1. Bi2La3Se (P-3m1), (10-10) face, thickness t = 15.7 Å: LDA N(E) within ~0.2 eV of E_F 0.518 states/eV per atom
2. CeO (Fm-3m): r²SCAN N(E) within ~0.2 eV of E_F 0.968 states/eV per atom, average electron speed at the Fermi level 2.093 10⁵ m/s
3. PtCo, (001) thin film, thickness of about 7 Å, with substitution of the outermost Pt by Rh: HSE06 (remark: doubtful) N(E) within ~0.2 eV of E_F 0.563 states/eV per atom
4. W2MoCrN4 (P-6m2), (11-20) surface, 5.6 Å film: HSE06 N(E) within ~0.2 eV of E_F 0.243 states/eV per atom
5. Ag3Ti2 (P4/nmm), (110) face, thickness t = 9.4 Å: LDA N(E) within ~0.2 eV of E_F 0.927 states/eV per atom, DOS spin polarization near E_F 10.39 %, largest local spin magnetic moment μ_spin 0.744 μ_B
6. ordered W0.6Mo0.4 (Fmmm): PBEsol N(E) within ~0.2 eV of E_F 0.529 states/eV per atom
7. Ga3RhSc4, (110) thin film, thickness of about 9 Å, with substitution of the outermost Ga by Sn: PBEsol N(E) within ~0.2 eV of E_F 0.861 states/eV per atom
8. Ni2UAs2 (P4/nmm), (100) face, thickness t = 8.3 Å: PBEsol N(E) within ~0.2 eV of E_F 1.692 states/eV per atom, DOS spin polarization near E_F 71.19 %, largest local spin magnetic moment μ_spin 1.962 μ_B
9. Cu4Y (I4/mmm), (001) face, thickness t = 8.9 Å: optB86b-vdW N(E) within ~0.2 eV of E_F 0.569 states/eV per atom
10. Al2AgNi (P4/mmm), (110) face, thickness t = 8.2 Å: LDA (remark: doubtful) N(E) within ~0.2 eV of E_F 0.444 states/eV per atom
11. BaEu2NiO5 (Immm): r²SCAN N(E) within ~0.2 eV of E_F 0.489 states/eV per atom, DOS spin polarization near E_F 99.99 %, largest local spin magnetic moment μ_spin 6.172 μ_B
12. SnNi5As2, (001) thin film, approximately 11 Å thick, indexed in the unit cell of the ordered structure: MS1 N(E) within ~0.2 eV of E_F 0.609 states/eV per atom